(101) surface of α-cristobalite SiO2 with 4.9 Q³ silanols/nm², band of the Si-O stretch of OH bonded to Si (mixed with the bend of OH bonded to Si; motion of the slab's own bonds; one mode per cell) at the reacting site before the step O-MoCl3(OH)* + H2O → O-MoCl2(OH)2* + HCl (earlier: MoCl5 binds at O-H and loses Cl as HCl, then H2O replaces the grafted group's Cl with OH, releasing HCl), 1.6 nm² supercell / r2SCAN+rVV10 (remark: not checked against measurements) / IR intensity per cell from the dynamic dipole normal to the surface: 30 km/mol
missing O atom near the interface of a SiO2 film on Si(111), layer: amorphous SiO2, distance from interface 1: 2.4 Å, bonded atoms: 2 Si / HISS (remark: one site in one model; one charge is only metastable; its rebonding leaves an atom further out short of a bond; the same calculation in HSE06 missed its lab check) / energy of the +2/0 charge transition level above the valence-band maximum of silicon: -0.17 eV
amorphous InGaZnO4 with 6.9 OH per nm², adsorbed product of the step O-H* + O-Sn(NMe2)3* → (O)2Sn(NMe2)2* + HNMe2 (earlier: Sn(NMe2)4 binds at O-H and loses NMe2 as HNMe2), coverage 0.86 per nm² / r2SCAN on r2SCAN+rVV10 geometries (remark: one small patch, and a learned potential made the glass; the surface is metastable, as it has a lower form; the product may have lower forms) / adsorption-induced vacuum level shift ΔE_vac (relative to the surface without adsorbate): 0.28 eV
Si–N bond cleavage by aqueous OH⁻ in the silicon nitride cluster model Si(NH2)3-NH2, 1 extra explicit H2O, 1 M etchant, associative mechanism / ωB97M-V/SMD//B3LYP-D4 (remark: this method missed its lab check; with so few waters the barrier may be far off; ωB97M-V's Si-N barriers are far below those from measured etch rates) / gas-phase electronic energy term in the Gibbs free energy barrier ΔG‡ at 25 °C: -75.6 kJ mol⁻¹ / continuum solvation component of the Gibbs free energy barrier at 25 °C: 88.7 kJ mol⁻¹ / zero-point correction to the Gibbs free energy barrier at 25 °C: 7.7 kJ mol⁻¹ / ΔH_therm contribution to ΔG‡(25 °C): -0.2 kJ mol⁻¹ / −TΔ‡S (25 °C): 41.2 kJ mol⁻¹
GaSb (gallium(III) antimonide), Ta_Ga defect, neutral charge state, spin moment 2 μ_B, defect density 1×10²⁰ cm⁻³, within the RTA at 300 K / r2SCAN + T-matrix and Boltzmann transport (remark: this method missed its lab check; leaves out scattering by the defect's spin or reorientation) / phonon frequency at 50% thermal conductivity accumulation: 1.1 THz / phonon mean free path at 50% cumulative thermal conductivity: 290 nm
hafnon (hafnium(IV) silicate), F_O-P_Si, charge +1, spin 1/2, about Cs symmetry, nucleus: O with 1 Si at 1.64 Å and 2 Hf at 2.13 to 2.28 Å, 2.78 Å from the atom with the most spin, mean of 2 alike / r2SCAN on HSE06 geometries (remark: this charge is never the stable one; in a test radical the isotropic part was over 25% off the all-electron value) / isotropic hyperfine parameter a for ¹⁷O: -24.6 MHz / anisotropic part b of the ¹⁷O hyperfine interaction (A∥ = a_iso + 2b): -8.46 MHz
amorphous Ga-Zn oxide (Ga:Zn = 5:1), O atom (bonded to 3 Ga; 3.43 Å from the defect) at interstitial H (charge -1; as a hydroxyl; nearest metals Ga at 2.4 Å, Zn at 2.5 Å, Zn at 2.5 Å, Ga at 2.6 Å and Ga at 2.7 Å) / LAK on r2SCAN geometries (remark: such values missed their lab check; a learned potential made the glass; metals trap two of the electrons; includes a lasting rearrangement of the glass) / ¹⁷O QCC (C_Q): 4.54 MHz
alpha-aluminium oxide (space group R-3c, no. 167), Co_i defect, charge +2, spin 3/2, about Ci symmetry, nucleus: Al with 6 O at 1.83 to 2.03 Å, 3.69 Å from the atom with the most spin, mean of 2 alike / HSE06 / ²⁷Al quadrupolar coupling constant: 2.69 MHz / asymmetry of the EFG tensor: 0.83 / atomic spin population (Voronoi partitioning): 0.003 electrons / s-orbital spin population in the atom's PAW sphere: 0.001 electrons / net p-electron spin within the atom's projector augmented-wave sphere: 0.001 electrons / N_d↑ − N_d↓ in the atom's PAW sphere: 0.001 electrons
MgO(111) bearing 13.1 bridging OH per nm², band of the O-H stretch of hydrogen-bonded OH bonded to three Mg (3 modes per cell) at the reacting site after the step O-H* + HfCl4 → O-HfCl3* + HCl, 0.9 nm² supercell / rev-vdW-DF2 (remark: the product may have lower forms) / avg. bond length (stretching bonds): 0.975 Å
bixbyite indium sesquioxide, Mo_In defect, charge +1, spin 1, on the In site with 6 O at a mean 2.19 Å, about C2 symmetry, nucleus: In with 6 O at 2.13 to 2.26 Å, 3.38 Å from the atom with the most spin, mean of 2 alike / HSE06 (remark: the isotropic part lacks core polarization) / Fermi contact hyperfine parameter a of ¹¹⁵In: 108 MHz / b(¹¹⁵In) (A∥ = a + 2b): 2.19 MHz
amorphous Ga-Zn oxide (Ga:Zn = 1:1), O atom (neighbours Ga at 1.90 Å (which has 4 O), Zn at 1.99 Å (4 O), Zn at 2.15 Å (5 O), Zn at 2.21 Å (4 O); 2.55 Å from the defect) at an O vacancy (charge 0; the missing O was bonded to 2 Ga and 1 Zn; nearest metals Zn at 1.5 Å, Ga at 1.6 Å, Ga at 2.5 Å, Zn at 3.0 Å and Ga at 3.3 Å) / r2SCAN (remark: such values missed their lab check; a learned potential made the glass) / ¹⁷O QCC (C_Q): -4.75 MHz / asymmetry η_Q of the quadrupole coupling tensor: 0.52
a-InGaZnO (In:Ga:Zn = 1:3:2), O atom (neighbours Ga at 1.84 Å (which has 4 O), Ga at 1.87 Å (4 O), In at 2.15 Å (5 O)), sample 6, generated by quenching, no defect introduced, smeared by 1 eV, energy axis anchored to the peak position measured for ZnO / r2SCAN with half a core hole (remark: such values missed their lab check; a learned potential made the glass) / O K-edge absorption threshold (taken at a cross-section of 0.25 Mb): 532.78 eV / center of gravity of the O K-edge absorption from 528 to 548 eV: 539.01 eV / energy of the 1st of 2 peaks in the oxygen K-edge X-ray absorption spectrum: 534.5 eV / energy position of oxygen K-edge XANES peak 2 of 2: 537.6 eV
Al2O3/4H-SiC(0001) interface with one nearby Si atom replaced by C, Si face ((0001)) of 4H-SiC in contact with Al2O3, interface 1, 1.0 Å in on the 4H-SiC side, 3 C + 1 O neighbours bonded / HSE06 (remark: one site in one model; this method missed its lab check) / C-13 A_iso for the atom with the most unpaired spin in the +1 charge state: 87.4 MHz
LaAlO3 (amorphous), reaction Al-O + H2 → Al-H + H-O of one molecule with one Al-O bond, at one 1.78 Å bond picked for a low transition state, with the attacked Al bonded to 4 O, and the leaving O to 3 Al and 1 La at angles of 91°, 92° and 175° to the bond, in the product / r2SCAN+rVV10 (remark: a learned potential made the glass; other bonds change too; the attacked bond doesn't fully break) / partial charge of the attacked aluminum from Bader analysis: 2.45 e / q_Bader(leaving O): -1.51 e / QTAIM charge of the molecule's attacking H atom: -0.72 e / Bader charge of the transferred hydrogen: 0.63 e
CH2C(N)NC on the Al/Ru-terminated (110) surface of RuAl / optB88-vdW//rev-vdW-DF2 (remark: the same calculation in rev-vdW-DF2 missed its lab check) / formation energy taking CH4(g), NH3(g) and H2(g) as reference states: 4.05 eV
Ag at the coincidence interface of Ru(0001) with Ti(0001), one solute atom per 1.01 nm², matched at 16:13 surface cells, rotated by 13.9°, Ti strained by 2.2% and 2.2% / RPBE (remark: the same calculation in r2SCAN missed its lab check; an idealized interface, with no sites tried inside the Ti; a lower structure may exist; the conductor would break within itself first) / effect of solute on work of separation, per solute atom, Rice-Wang (positive = cohesion-enhancing, negative = embrittling), Ti-side fracture surface carrying the solute: -1.61 eV
bare WC(0001), ending in W, ordered monolayer of the phosphonic acid C12H27O3P (R-PO(OH)2 → RPO3H* + ½ H2, R = dodecyl), 3.42 molecules per nm², 1 per cell / rev-vdW-DF2 (remark: this kind of calculation missed its lab check; such tilts were far too large) / chain tilt angle from the surface normal: 53 °
reaction Al(CH3)* + H* → Al* + CH4* on Al-terminated D023-ZrAl3(110) / optB88-vdW//rev-vdW-DF2 (remark: the same calculation in rev-vdW-DF2 missed its lab check) / reaction barrier referenced to the separately adsorbed reactants: 1.95 eV
biaxially strained H-passivated Si(001)-2×1 (ε = −3.0%), neutral Al atom on Si's site, 2.22 nm² surface cell / r2SCAN+rVV10 (remark: this method missed its lab check) / segregation energy, ninth to sixth atomic layer, negative values favorable: 0 eV / segregation energy from the ninth atomic layer to the top atomic layer, with that site's H gone to the gas as ½ H2 (negative if favourable): -0.10 eV
Ni2Si (dinickel silicide) (space group Pnma, no. 62), Co_Ni defect, most favorable crystallographically distinct site, rich conditions limited only by the pure elements or spontaneous vacancies, no other intermetallics or compounds included / PBEsol on r2SCAN geometries (remark: not checked against measurements) / dissolution energy of Co from bulk Co (Ni-rich): 0.02 eV / dissolution energy of Co from bulk Co (Si-rich): -0.92 eV
reactant complex of the gas-phase abstraction Pt(MeCp)(CH3)3 + F → Pt(cyclo[C(CH2)CHCHCHCH])(CH3)3 + HF, spin doublet / ωB97X-D3(BJ) / scissile C–H bond distance: 1.10 Å / Mayer bond order of the reaction's scissile C–H bond: 0.93 / r_F–H (bond formed during the reaction): 2.40 Å / Mayer bond order of the new F–H bond made by the reaction: 0.00
hydrogen-passivated silicon (110) surface outside the reaction site, reaction SiH3CH3(g) → SiH2CH3* + H* (dissociative adsorption) at two top atoms that face each other across a trough (bare Si and bare Si), surface cell area 1.25 nm² / r2SCAN+rVV10 (remark: this method missed its lab check on barriers) / E_a from the adsorbed state: 0.05 eV / E_TS relative to separated reactants: -0.20 eV / reverse barrier: 2.21 eV / overall reaction barrier, maximum energy rise from any state to a subsequent state: 0.05 eV
solid Zr(C11H20N3)(iPr-guan)(NMe2)2 (C11H20N3 has SMILES CC(C)(C)n1ccn(C(C)(C)C)c1=[N-]), hypothetical molecular crystal, packing as in the Ti analogue, space group P212121, 4 formula units per primitive cell / r2SCAN+rVV10//rev-vdW-DF2 (remark: the same calculation in rev-vdW-DF2 missed its lab check on differences between like compounds) / electronic sublimation energy (no vibrational corrections): 153.1 kJ mol⁻¹ / heat of sublimation at 298 K (approximated as static energy − 2RT): 148.2 kJ mol⁻¹
bare Pd(111) following chlorine adsorption, 1.3 × 10¹⁴ cm⁻² Cl added, reaction 1/2 Cl2(g) → Cl(surface), surface unit cell of 0.79 nm² / RPBE//r2SCAN+rVV10 (remark: r2SCAN+rVV10 missed its lab check; its electronic state is in doubt; r2SCAN+rVV10's magnetism here may be an artefact) / mean ΔE_rxn from zero up to this coverage: -1.31 eV
cleavage of the Ga–As bond by H3PO4 in water for the Ga(OH)2(H2O)-AsH2 cluster model of GaAs, 4 additional explicit water molecules, 1 M etchant, pathway in which the metal first binds the incoming group / ωB97M-V/SMD//B3LYP-D4 (remark: this method missed its lab check; includes the metal's uptake of water; the metal may hold too few waters) / ΔE_elec of the product complex vs. separated reactants: -93.6 kJ mol⁻¹
Te at the Cu(111)/Ru(0001) coincidence interface, most open Cu site substituted, 1 solute/0.72 nm², supercell of 13:12 surface cells, relative rotation 16.1°, strain in Ru -2.7% and -2.7% / r2SCAN (remark: not checked against measurements; an idealized interface, with no sites tried inside the Ru) / dopant or impurity segregation energy, bulk Cu substitutional site as zero (negative if trapped): -0.43 eV
C (carbon) (space group Fd-3m, no. 227), Cr_C defect, lowest formation energy configuration for each q / r2SCAN / principal value of the isotropic elastic dipole tensor, P, for q = 0 (positive = expansive): 28.2 eV
TiSi by thermal ALD from Ti(N(CH3)2)4 (first pulse), SiCl4 (second pulse) and H2 (third pulse) on the Si-terminated TiSi(210) surface (axes b < c < a), doses: 10 Pa for 2 s then 100 Pa for 10 s then 100 Pa for 10 s, with 5 s purges / a mean-field microkinetic model on optB88-vdW//rev-vdW-DF2 (worse than guessing on published processes) (remark: this model missed its lab check; growth from the precursor alone may be false; the model has no sink for the precursor's carbon, so any that stays limits growth; saturation is unsure, as dense layers rebuild the surface; unlimited, CVD-like growth from an endless supply of gas, off the film's composition, with solid TiC favoured) / net growth per cycle of silicon at a deposition temperature of 200 °C: 0.12 atoms/nm² / net growth per cycle of titanium at a deposition temperature of 200 °C: 0.20 atoms/nm²
Ti(NMe2)4 adsorbed on Ge(100)-(2×1), with one OH and one H on each dimer, and every OH on the same side of the row, coverage 0.78 per nm², reacted: split into TiC6H19N3O (with OH from the surface, unbound) and C2H6N (on Ge), 1 Ti-N bond opened / r2SCAN+rVV10 (remark: not checked against measurements; other products may be lower) / reactive adsorption energy E_ads vs. gas-phase adsorbate (more negative = stronger binding): -1.49 eV
reaction SiH3CH3* → CH3* + SiH3* on Si-terminated MnP-type RhSi(011) (axes b < a < c) precovered with 8.8 Cl per nm², 1.58 nm² surface supercell / rev-vdW-DF2 (remark: not checked against measurements; a pose with a barely broken bond is lower; an adsorbed state may be short-lived) / reaction energy with each species adsorbed separately: -0.46 eV
amorphous In-Zn-O with In:Zn = 5:1, O atom (bonded to 3 In; 1.64 Å from the defect) at interstitial H (charge -1; as a hydroxyl; nearest metals In at 2.6 Å, In at 2.8 Å, In at 2.8 Å, In at 2.8 Å and In at 2.8 Å) / r2SCAN (remark: such values missed their lab check; a learned potential made the glass; it may ionize in a larger cell; metals trap two of the electrons, and in HSE06 such forms are almost never as stable as charge +1; includes a lasting rearrangement of the glass) / ¹⁷O QCC (C_Q): 3.54 MHz / asymmetry η_Q of the quadrupole coupling tensor: 0.48
surface-bound CH3CCHC(CH3)O on aluminum-terminated NiAl(100) / optB88-vdW//rev-vdW-DF2 (remark: the same calculation in rev-vdW-DF2 missed its lab check) / formation energy taking CH4(g), H2O(g) and H2(g) as reference states: 2.37 eV